Simulation summary

compound, space group, theory, remark, result
TiV3C2P2, P3m1, PBEsol, -, elastic constant C33 412.6 GPa; elastic constant C44 226.5 GPa; Poisson's ratio (Hill average) 0.220; longitudinal speed of sound in a polycrystal 9.123 km/s; transverse speed of sound in a polycrystal 5.464 km/s; elastic Debye temperature 806.8 K
AlPOTeSe2, P1, PBEsol+D3(BJ), -, hole mass (harmonic mean over directions) 1.024 m_e
Ti3Zn2Si, P4/mmm, SevenNet-0 (machine-learned potential), -, lowest optical phonon at the zone centre (negative if imaginary) 93.41 cm⁻¹
CoGaGe, F-43m, HSE06, -, density of states within about 0.2 eV of the Fermi level 0.439 states/eV per atom; mean Fermi velocity 8.696 10⁵ m/s; shear modulus (Hill average) 45.20 GPa; Young's modulus (Hill average) 122.7 GPa; elastic constant C11 197.0 GPa; elastic constant C12 116.3 GPa
RbLiTeF6, P312, PBEsol+D3, -, shear modulus (Hill average) 8.16 GPa; Young's modulus (Hill average) 22.56 GPa; elastic constant C11 45.41 GPa; elastic constant C12 32.47 GPa; elastic constant C13 24.83 GPa
K2CaH3F, Immm, PBEsol+D4, without LO-TO splitting, highest zone-center phonon frequency 1292 cm⁻¹
KBe4As3, P4/mmm, PBEsol, -, volume 17.1 Å³ per atom
RbNiAsF6, P3, PBEsol, -, bulk modulus 29 GPa
MgCd2Zn3S6, Cm, r2SCAN, -, mean electron effective mass 0.20 electron masses
YZrPt, P4/nmm, PBEsol, -, "elastic constant C33 166.9 GPa; elastic constant C44 24.19 GPa; Drude plasma energy (mean over directions) 3.569 eV; Drude plasma energy (in the basal plane) 3.818 eV; Drude plasma energy (along c) 3.011 eV; resistivity times mean free path, ρλ (mean over directions) 13.80 10⁻¹⁶ Ω m²"
MnFeSe2, P-4m2, sX-LDA, -, calculated band gap 0.00 eV
Ca3Al4Ga2, P-62m, LDA, doubtful, density of states within about 0.2 eV of the Fermi level 0.390 states/eV per atom